According to r²SCAN+rVV10, non-crystalline Ta$_{0.55}$Hf$_{0.27}$Al$_{0.18}$O$_{2.185}$ (remark: a learned potential made the glass) has a mean Born charge (Al) of 3.15 e, a mean Born charge (Hf) of 5.27 e, a mean Born charge (O) of -2.35 e and a mean Born charge (Ta) of 5.75 e.
According to r²SCAN+rVV10, non-crystalline In$_{0.41}$Zn$_{0.4}$Hf$_{0.19}$O$_{1.395}$ (remark: a learned potential made the glass) has a mean Born charge (Hf) of 4.90 e, a mean Born charge (In) of 3.27 e, a mean Born charge (O) of -2.24 e and a mean Born charge (Zn) of 2.14 e.